DFT results

- gaseous TaHCl3⁻, triplet, anion of: trichlorohydridotantalum: r2SCAN-D4//ωB97X-D3(BJ) (remark: the singlet is spin-contaminated, so the true gap is probably about twice this) electronic energy of the singlet relative to the triplet 0.31 eV